## Ru2Ir3Co2 (No. 12), (100) surface, 4.3-Å-thick slab
r2SCAN results
net spin moment: 0.86 μ_B/atom

## Cd4Zn2Se5Te (No. 156), Sb atom occupying a Se lattice site (site 2 of 5), 1/15 substitution
vdW-DF-C09 results
remark: doubtful
total spin moment ms of the cell: 0.224 μB
highest spin magnetic moment among all atomic sites: 0.088 μB

## HfZrTiPd2Ni2As4 (No. 6), neutral As vacancy defect (7-fold site), supercell size: 44 atoms, reference: pure elements
AM05 results
remark: doubtful: it includes the strain energy of another functional's geometry
formation energy: 3.45 eV

## RuRh2Al3 (No. 123), Zn atom occupying an Al lattice site (8-fold site), 1/12 substitution
AM05 results
remark: doubtful: it includes the strain energy of another functional's geometry
substitution energy E_sub: 1.25 eV